Q: What does BSE on r²SCAN give for Hf4BaN6 in Cmcm (element: N, site: N4)?
A: The BSE core-exciton binding energy of the first N K-edge peak is -1.2 eV and the X-ray linear dichroism (XLD) at the nitrogen K edge is 0.59 Mb.